1. RbMnVBr<sub>6</sub> [P312, trigonal], neutral missing bromine atom (Va<sub>Br</sub>), 27-atom cell: r²SCAN spin polarization P close to the Fermi level 100 %, total spin magnetic moment of the cell 22 μ_B, largest atomic spin magnetic moment 4.591 μ_B
2. YGaF<sub>6</sub> [Fm-3m, cubic]: r²SCAN E<sub>f</sub> -3.66 eV/atom
3. Ca3NiAl3Si2 [P-62m], (10-10) surface, 5.9 Å film: HISS calculated band gap 0.00 eV
4. CaMg<sub>3</sub>C<sub>6</sub> [Pm, monoclinic]: PET-MAD-S 1.6 (machine-learned potential) bulk modulus B<sub>0</sub> 89 GPa
5. (100) MgGa<sub>2</sub>Al<sub>2</sub> surface [I4/mmm, tetragonal], 10.3 Å film: r2SCAN+SOC work function φ 4.37 eV
6. CaPb<sub>4</sub>S<sub>5</sub> [I4/m, tetragonal], antimony substituting for lead (Sb<sub>Pb</sub>), 1 in 12: r²SCAN substitution energy E<sub>sub</sub> 2.03 eV
7. NaMoTl<sub>2</sub>F<sub>6</sub> [Fm-3m, cubic], lead substituting for thallium (Pb<sub>Tl</sub>), 1 in 6: r²SCAN total spin magnetic moment of the cell 9.931 μ_B, largest atomic spin magnetic moment 1.976 μ_B
8. BaSrZnAs2 [Cmc21], neutral As vacancy (6-fold site), 30-atom cell, from the pure elements: vdW-DF-C09 (remark: doubtful: it includes the strain energy of another functional's geometry) energy of formation 3.34 eV
9. Zr2CoSi2 [C2/m], (010) surface, 7.7 Å film: vdW-DF3-opt2 electronic DOS in a window of about ±0.2 eV centered on the Fermi energy 0.974 states/eV per atom
10. V3Pd6CuAg2 [Cmmm]: r²SCAN electronic DOS in a window of about ±0.4 eV centered on the Fermi energy 0.833 states/eV per atom, mixing enthalpy with respect to P4/mmm VPd<sub>2</sub>Ag and P4/mmm VPd<sub>2</sub>Cu 13.32 meV/atom
11. B2 CoFe [Pm-3m], Sc substituting for Co, 3.7% Sc: r²SCAN electronic DOS in a window of about ±0.4 eV centered on the Fermi energy 0.417 states/eV per atom, spin polarization P close to the Fermi level -32.23 %, total spin magnetic moment of the cell 125.8 μ_B, largest atomic spin magnetic moment 3.094 μ_B
12. MgCr<sub>5</sub>Te<sub>3</sub>Se<sub>5</sub> [Cm, monoclinic]: optB88-vdW (remark: doubtful: the average over energy may be far from the value at the Fermi level itself, and can even change the other way) electronic DOS in a window of about ±0.4 eV centered on the Fermi energy 0.226 states/eV per atom
13. tetragonal CsReO<sub>4</sub> [I4<sub>1</sub>/amd, tetragonal]: r²SCAN a-axis lattice constant 5.910 Å, unit cell dimension c 14.76 Å, ρ 4.936 g/cm^3, mean distance to the closest neighbouring atom 1.967 Å, minimum nearest-neighbour distance 1.741 Å; vs lab value: CsReO4 (orthorhombic H0_4, Pnma): density = 4.99 g/cm³
14. MgZnGeSiO<sub>6</sub> [Cc, monoclinic]: MACE-MPA-0+D3(BJ) (machine-learned potential) cell volume per atom 11.2 Å3/atom
15. Co<sub>5</sub>CuAl<sub>6</sub> [Cmmm, orthorhombic]: GGA-PBEsol electronic DOS in a window of about ±0.4 eV centered on the Fermi energy 0.550 states/eV per atom, spin polarization P close to the Fermi level 5.49 %, largest atomic spin magnetic moment 0.194 μ_B
16. AgGaSSe [I2<sub>1</sub>2<sub>1</sub>2<sub>1</sub>, orthorhombic], antimony substituting for selenium (Sb<sub>Se</sub>), 10% Sb: GGA-PBEsol total spin magnetic moment of the cell 0.995 μ_B, largest atomic spin magnetic moment 0.200 μ_B
17. (100) ScCuSSe surface [C2/m, monoclinic], 12.4 Å film: vdW-DF3-opt1 E<sub>vac</sub> − E<sub>CBM</sub> 4.13 eV
18. Ca<sub>5</sub>Zn<sub>2</sub>Sb [Fmmm, orthorhombic]: r²SCAN electronic DOS in a window of about ±0.4 eV centered on the Fermi energy 0.824 states/eV per atom
19. Sc<sub>4</sub>ZrO [P-1, triclinic]: HSE12 electronic DOS in a window of about ±0.4 eV centered on the Fermi energy 0.651 states/eV per atom
20. Tl<sub>5</sub>F<sub>3</sub>Br<sub>2</sub> [C2/m, monoclinic], sulfur substituting for bromine (S<sub>Br</sub>), 25% S: HSE calculated maximum bandgap in the neighbourhood of the Fermi energy 1.636 eV, calculated energy gap between occupied and unoccupied states 0.482 eV
21. Al3 Ga1 In1 P5 [P1], Cd<sub>Al</sub> (site 2 of 3), 1 in every 12 substituted: mBEEF (remark: doubtful: it includes the strain energy of another functional's geometry) substitution energy E<sub>sub</sub> 2.30 eV
22. MoAl4 [Cm], Cd substituting for Mo (10-fold site), 1 in 6: r²SCAN substitution energy E<sub>sub</sub> 2.71 eV
23. Li2TiF6 [P42/mnm], O substituting for F (site 1 of 2), 8.33% O: vdW-DF-cx total spin magnetic moment of the cell 1 μ_B, largest atomic spin magnetic moment 0.913 μ_B
24. Hf<sub>3</sub>Zr<sub>2</sub>S<sub>6</sub>Te<sub>4</sub> [P1, triclinic], neutral tellurium antisite on the sulfur site (Te<sub>S</sub>) (site 6 of 6), 30-atom cell: optB88-vdW electronic DOS in a window of about ±0.4 eV centered on the Fermi energy 0.213 states/eV per atom
25. Hf<sub>6</sub>Zr<sub>2</sub>Mn [P-62m, hexagonal]: HSE electronic DOS in a window of about ±0.4 eV centered on the Fermi energy 0.891 states/eV per atom
26. InGaSe2 [P3m1], Bi substituting for Se (site 4 of 4), 1 in 16: DFT-LDA (remark: doubtful: it includes the strain energy of another functional's geometry) substitution energy E<sub>sub</sub> 1.94 eV
27. USb<sub>2</sub>O<sub>6</sub> [C2/m, monoclinic], two-dimensional structure, 2 layers: r2SCAN+D3(BJ) (remark: doubtful) m<sub>e</sub>* 4.53 m_0
28. La<sub>2</sub>NiGa<sub>6</sub> [Fm-3m, cubic]: OFR2 (remark: doubtful: it includes the strain energy of another functional's geometry) E<sub>f</sub> -0.61 eV/atom
29. ScPtGe [Pnma, orthorhombic], zinc substituting for platinum (Zn<sub>Pt</sub>), 1 in 8: r²SCAN substitution energy E<sub>sub</sub> 1.80 eV
30. stannite Cu<sub>2</sub>HgSnSe<sub>4</sub>: DFT-LDA calculated band gap 0.00 eV; vs lab value: band gap = 0.17 eV (tetragonal)
31. La<sub>3</sub>ScNi<sub>8</sub> [Cm, monoclinic], neutral missing lanthanum atom (V<sub>La</sub>) (next to 4 La and 12 Ni), 36-atom cell: HSE electronic DOS in a window of about ±0.4 eV centered on the Fermi energy 0.440 states/eV per atom
32. BaInP [P4/nmm], neutral In-on-Ba antisite, 24-atom cell, from the pure elements: MACE-MPA-0 (machine-learned potential) energy of formation 2.37 eV